Calculated properties

| Crystal | Symmetry | System | Theory | Remark | Result |
|---|---|---|---|---|---|
| 1T-TiS2 | - | neutral titanium self-interstitial (Ti_i), 27-atom supercell, Ti-rich conditions | r2SCAN+D3(BJ) | - | formation energy -2.98 eV |
| Ni3CoSi4 | - | thin (100)-oriented layer, ~8 Å thick, indexed on the ordered crystal's axes | PW91 | - | electronic density of states near the Fermi level (within about 0.2 eV) 0.477 states/eV per atom |
| TiSiC2(10-10) surface | P63mc | film thickness 13.8 Å | DFT-PBE | - | electron affinity (EA) 2.99 eV |
| MnCrIr6Si8 | R3 | - | PET-OMat-S (machine-learned potential) | - | formation energy from the elements -0.51 eV atom⁻¹ |
| TiZrLi4O6 | C2 | - | PBE+U | - | average electron effective mass 0.98 mₑ |
| L12 Ni3Pd | Pm-3m | gold-on-nickel substitution (AuNi), 16.7% Au doping | vdW-DF | - | electronic density of states near the Fermi level (within about 0.4 eV) 1.480 states/eV per atom; spin polarization P close to the Fermi level -66.31 %; net spin magnetic moment per cell 3.756 Bohr magnetons; maximum local spin moment 0.738 Bohr magnetons |
| SnZrGeSiO8 | P-1 | - | HSE06@PBE | - | theoretical band-gap energy 4.28 eV |
| YLaO3 | P3m1 | nitrogen-on-oxygen substitution (NO) (site 7 of 9), 3.7% N doping | DFT-PBEsol | - | unit cell dimension a 3.787 angstrom; lattice constant c 17.70 angstrom; average nearest-neighbor distance at the 4-coordinate dopant site 2.306 angstrom; per-atom volume change ΔV/V0 0.153 % |
| MoWS2Se2 | P3m1 | iron-on-molybdenum substitution (FeMo), 1 of 4 replaced | PBE+D3(BJ) | - | unit cell dimension a 3.213 angstrom; lattice constant c 12.39 angstrom; average nearest-neighbor distance at the 6-coordinate dopant site 2.391 angstrom; per-atom volume change ΔV/V0 -0.400 % |
| Ta2ScYO8 | P2 | - | DFT-HSE06 | - | theoretical band-gap energy 5.80 eV |
| SrSi2(11-20) surface | P-3m1 | film thickness 5.9 Å | DFT-PBEsol | - | specific surface energy 0.78 J m⁻² |
| ordered Cd0.5Zn0.5Te(11-20) surface | P3m1 | film thickness 9.0 Å | HSEsol | - | ionization energy 5.99 eV |
| Sc3GaO6 | R-3 | neutral vacancy on the scandium sublattice (VSc) (site 1 of 2), supercell size: 40 atoms, reference: pure elements | r2SCAN+D3(BJ)-ATM | doubtful: it includes the strain energy of another functional's geometry | formation energy 15.21 eV |
| GaSc2N3(10-10) surface | P-3m1 | film thickness 8.2 Å | DFT-PBE | - | average nearest-neighbour interatomic distance 2.035 angstrom; vertical distance between the film's topmost and bottommost nuclei 7.131 angstrom; smallest interatomic separation 1.913 angstrom |
| MoP | - | thin (10-10)-oriented layer, approx. thickness 14 Å, As instead of the outermost P | DFT-r2SCAN | - | workfunction 4.69 eV |
| Al3NiPtTi | Amm2 | - | SevenNet-l3i5 (machine-learned potential) | doubtful: it relaxed to a cell whose proportions differ from the given one's by over 8% | formation energy from the elements -0.70 eV atom⁻¹ |